DFT results

crystal	case	theory	remark	result
amorphous InGaZnO_x (In/Ga/Zn molar ratio 1/4/1)	O atom (neighbours Ga at 1.80 Å (which has 4 O), Ga at 1.81 Å (4 O), Ga at 2.00 Å (4 O); 2.34 Å from the defect) at interstitial H (charge -1; as H on metal; nearest metals Ga at 1.6 Å, Zn at 1.8 Å, Ga at 2.8 Å, Ga at 2.9 Å and Ga at 3.0 Å)	HSE06 on r²SCAN geometries	such values missed their lab check; a learned potential made the glass; usually not the lowest form at this charge	¹⁷O quadrupolar coupling constant C_Q 5.98 MHz; EFG tensor asymmetry 0.68
amorphous Ga-Zn mixed oxide with a molar Ga-to-Zn ratio of 5:1	O atom (bonded to 3 Ga at 1.82 to 2.19 Å), defect-free, quenched sample 6	r²SCAN	such values missed their lab check; a learned potential made the glass	¹⁷O quadrupolar coupling constant C_Q 3.94 MHz; EFG tensor asymmetry 0.35
amorphous InGaZnO_x (In/Ga/Zn molar ratio 3/1/2)	O atom (bonded to 2 In and 1 Ga; 3.26 Å from the defect) at an O vacancy holding one H (charge -1; as H on metal; the missing O was bonded to 1 In and 2 Zn; nearest metals Zn at 1.8 Å, Zn at 2.0 Å, In at 2.1 Å, In at 3.3 Å and Ga at 3.4 Å)	r²SCAN	such values missed their lab check; a learned potential made the glass; it may ionize in a larger cell; metals trap two of the electrons, and in HSE06 such forms are almost never as stable as charge +1	¹⁷O quadrupolar coupling constant C_Q 4.83 MHz; EFG tensor asymmetry 0.18
amorphous In-Ga mixed oxide with a molar In-to-Ga ratio of 1:5	O atom (bonded to 3 Ga; 3.22 Å from the defect) at an O vacancy (charge +2; the missing O was bonded to 1 In and 2 Ga; nearest metals Ga at 2.4 Å, Ga at 2.6 Å, In at 2.6 Å, In at 3.0 Å and Ga at 3.1 Å)	LAK on r²SCAN geometries	such values missed their lab check; a learned potential made the glass; includes a lasting rearrangement of the glass	¹⁷O quadrupolar coupling constant C_Q 5.14 MHz
amorphous In-Ga-Zn oxide (In:Ga:Zn = 1:1:2)	O atom (bonded to 1 In, 1 Ga and 2 Zn at 1.86 to 2.43 Å), defect-free, quenched sample 8	r²SCAN	such values missed their lab check; a learned potential made the glass	¹⁷O quadrupolar coupling constant C_Q 2.96 MHz; EFG tensor asymmetry 0.65
amorphous InGaZnO_x (In/Ga/Zn molar ratio 3/2/1)	O atom (bonded to 2 Ga and 1 Zn; 3.00 Å from the defect) at an O vacancy (charge 0; the missing O was bonded to 1 In, 1 Ga and 2 Zn; nearest metals In at 1.7 Å, Zn at 1.9 Å, Zn at 2.2 Å, Ga at 2.6 Å and In at 3.6 Å)	HSE06 on r²SCAN geometries	such values missed their lab check; a learned potential made the glass; includes a lasting rearrangement of the glass	¹⁷O quadrupolar coupling constant C_Q 6.15 MHz
amorphous InGaZnO_x (In/Ga/Zn molar ratio 1/3/6)	O atom (bonded to 1 Ga and 3 Zn; 3.66 Å from the defect) at an O vacancy (charge 0; the missing O was bonded to 1 In, 1 Ga and 2 Zn; nearest metals In at 1.6 Å, Ga at 1.9 Å, Zn at 2.1 Å, Zn at 2.1 Å and Zn at 3.5 Å)	r²SCAN	such values missed their lab check; a learned potential made the glass	¹⁷O quadrupolar coupling constant C_Q 2.59 MHz; EFG tensor asymmetry 0.24
amorphous In-Ga mixed oxide with a molar In-to-Ga ratio of 1:1	O atom (bonded to 3 Ga; 2.76 Å from the defect) at interstitial H (charge -1; as H on metal; nearest metals In at 1.8 Å, In at 2.1 Å, In at 3.1 Å, Ga at 3.3 Å and Ga at 3.3 Å)	HSE06 on r²SCAN geometries	such values missed their lab check; a learned potential made the glass; usually not the lowest form at this charge; includes a lasting rearrangement of the glass	¹⁷O quadrupolar coupling constant C_Q 6.16 MHz
amorphous InGaZnO_x (In/Ga/Zn molar ratio 1/2/1)	O atom (bonded to 3 In and 1 Ga; 3.75 Å from the defect) at an O vacancy (charge +2; the missing O was bonded to 1 In, 2 Ga and 1 Zn; nearest metals In at 2.2 Å, Ga at 2.3 Å, Ga at 2.3 Å, Zn at 2.4 Å and Ga at 3.2 Å)	HSE06 on r²SCAN geometries	such values missed their lab check; a learned potential made the glass; includes a lasting rearrangement of the glass; the sign means little, as η is near 1	¹⁷O quadrupolar coupling constant C_Q 3.01 MHz
amorphous In-Zn mixed oxide with a molar In-to-Zn ratio of 1:5	O atom (bonded to 1 In and 3 Zn; 3.47 Å from the defect) at an O vacancy (charge +2; the missing O was bonded to 3 In and 1 Zn; nearest metals In at 2.3 Å, In at 2.4 Å, In at 2.7 Å, Zn at 2.8 Å and Zn at 3.2 Å)	HSE06 on r²SCAN geometries	such values missed their lab check; a learned potential made the glass	¹⁷O quadrupolar coupling constant C_Q -2.98 MHz
melt-quenched amorphous InGaZnO<sub>4</sub> (quench rate 3 K/ps)	O atom (bonded to 1 In and 2 Ga; 2.55 Å from the defect) at an O vacancy with one H 3.6 Å away (charge -1; as H on metal; the missing O was bonded to 2 In and 1 Zn; the metals nearest to the vacant site are Zn at 1.4 Å, Ga at 1.5 Å, In at 2.4 Å, Zn at 2.9 Å and Zn at 3.5 Å)	LAK on r²SCAN geometries	such values missed their lab check; a learned potential made the glass; metals trap two of the electrons, and in HSE06 such forms are almost never as stable as charge +1	¹⁷O quadrupolar coupling constant C_Q 4.97 MHz
amorphous In-Ga-Zn oxide (In:Ga:Zn = 1:3:2)	O atom (bonded to 2 In, 1 Ga and 1 Zn at 1.98 to 2.24 Å), defect-free, quenched sample 6	r²SCAN	such values missed their lab check; a learned potential made the glass	¹⁷O quadrupolar coupling constant C_Q 3.17 MHz; EFG tensor asymmetry 0.58